Computed values

Co2 Fe3 in Fmmm, #69, +1.5% biaxial strain in the (001) plane; PET-OMat-S (machine-learned potential); mean atomic volume: 12 A^3/atom
Pt1 S1 Te1 in P3m1, #156, at 1.5 GPa; r2SCAN+D3(BJ); electronic density of states near the Fermi level (within about 0.2 eV): 0.223 states/eV per atom; mean carrier speed at the Fermi energy: 4.705 10⁵ m/s